DFT results

Calculations on a neutral Hf-site vacancy (site 2 of 3) in Hf3ZrMoWN6 in R3, no. 146 (48-atom cell) with optB86b-vdW yield an average DOS within approximately ±0.4 eV of the Fermi level of 0.406 states/eV per atom.
Calculations on C14 MgZn2 with GGA-PBE (remark: doubtful) yield an average DOS within approximately ±0.4 eV of the Fermi level of 0.270 states/eV per atom.
Calculations on a substitutional Zr impurity at the Hf site (next to 6 C) in Hf4C3N in R-3m, no. 166 (6.25% Zr) with GGA-PBE yield an average DOS within approximately ±0.4 eV of the Fermi level of 0.153 states/eV per atom.
With rev-vdW-DF2, we obtain for a substitutional Bi impurity at the Se site (site 3 of 5) in Pt3TeSe5 in P3m1, no. 156 (1 in 20) an average DOS within approximately ±0.4 eV of the Fermi level of 0.338 states/eV per atom.